Calculated properties

transition-state theory on r²SCAN+rVV10 (no better than guessing on published processes) gives the initial uptake of tricarbonyl(2,3-dimethylbutadiene)ruthenium after the inhibitor acetylacetone (enol) (100 Pa; a full layer wherever it stays) on bare Ru(0001) versus methylated amorphous SiO2 (a model of SiOCH), with 2.8 Si-CH3 and 1.4 OH per nm² (precursor at 10 Pa) (remark: this method missed its lab check on sticking probabilities; first steps on ideal surfaces, not a film's selectivity; one patch of a glass that a learned potential made; the slab may have a lower form; this approach missed its lab check on selectivity; uptake on Ru(0001) may be too high; uptake on SiOCH may be too low) a log10 of the uptake rate on Ru(0001) over that on SiOCH (150 °C) of -5.8.